At the r²SCAN level, interstitial carbon close to the interface of Al2O3 with the (0001) face of 4H-SiC (1.7 Å into the amorphous Al2O3 from interface 2, the C face, (000-1), of 4H-SiC against Al2O3, bonded to 1 Al + 2 O at charge 0, bonded to 2 Al + 1 O at charge -4, Fermi level at the VBM of 4H-SiC, against graphite) (remark: one site in one model; includes a wider rearrangement of the stack; not converged with the cell's size; not checked against measurements) shows an E_f (q = 0) of 2.33 eV. At the optB88-vdW//rev-vdW-DF2 level, Zr(CH3O)(CH3) adsorbed on Si-terminated ZrSi2(021) (axes c < a < b) (remark: the same calculation in rev-vdW-DF2 missed its lab check) shows an E_f (vs. Zr(s), CH4(g), H2O(g), H2(g)) of -1.02 eV.